{"formula": "(20-1)-oriented Cl3 Cu5 S2 surface", "sg": "Cm", "xc": "r2SCAN", "γ_surf [J m⁻²]": 0.11}
{"formula": "La2 S5 Sn1", "sg": "Pbam", "xc": "r2SCAN", "cell volume per atom [Å3/atom]": 22.8}
{"formula": "AlSb", "sg": "F-43m", "case": "gap: HSE06, wavelength: 775, thickness: 500", "xc": "r2SCAN with independent particles and HSE06's gap, at long wavelengths", "independent-particle refractive index in the long-wavelength limit": 3.12, "zero-frequency birefringence at the independent-particle level": 0.000, "measured": "refractive index 3.4 (zincblende, 300 K)"}
{"formula": "O1 Rh1 Y3", "sg": "Pnma", "case": "spin-orbit: if heavy", "xc": "r2SCAN", "electrical resistivity due to phonon scattering at 300 K in the direction of highest conductivity (r²SCAN plus any spin-orbit coupling correction) [micro-ohm cm]": 199.89, "resistivity along the most resistive direction divided by that along the least resistive (r²SCAN, any spin-orbit correction included)": 1.23, "phonon contribution to the resistivity at 77 K from Ziman's formula with the r2SCAN functional and any spin-orbit coupling (SOC) correction [micro-ohm cm]": 41.28, "phonon-limited TCR at 300 K (r2SCAN, including any SOC correction) [% per K]": 0.351, "r2SCAN Drude scattering time τ of electrons at 300 K, including any SOC correction [fs]": 5.5, "ħω_p (r2SCAN, incl. any SOC correction) [eV]": 2.05}